{"compound": "(1 1 0) Co2MgZr surface", "space_group": "Fm-3m", "system": "d_slab = 4.3 Å", "method": "hybrid DFT (HSE06)", "theoretical band gap [eV]": 0.00}
{"compound": "CoSn", "system": "(10-10) thin film, slab thickness of about 10 Å", "method": "rev-vdW-DF2", "theoretical band gap [eV]": 0.00}
{"compound": "(10-10) Co3Sc2Si surface", "space_group": "P6_3/mmc", "system": "d_slab = 8.6 Å", "method": "hybrid DFT (HSE06)", "theoretical band gap [eV]": 0.00}
{"compound": "Ba4CaTe5", "system": "(11-20) thin film, ~10 Å thick ({110} of the parent cubic lattice), outermost Ba replaced by Sr", "method": "DFT (LDA)", "theoretical band gap [eV]": 1.90}
{"compound": "(11-20) Co3Ru surface", "space_group": "P-6m2", "system": "d_slab = 5.1 Å", "method": "hybrid DFT (HSE06)", "theoretical band gap [eV]": 0.00}
{"compound": "Au9Sn", "space_group": "C2/m", "system": "(100) surface, 18.6 Å film", "method": "hybrid DFT (HSE06)", "theoretical band gap [eV]": 0.00}
{"compound": "Co8Cu", "space_group": "I4/mmm", "system": "(001) surface, 7.0 Å film", "method": "BEEF-vdW", "theoretical band gap [eV]": 0.00}
{"compound": "(1 1 0) CoIr5Rh4 surface", "space_group": "P4/mmm", "system": "d_slab = 7.6 Å", "method": "hybrid DFT (HSE06)", "theoretical band gap [eV]": 0.00}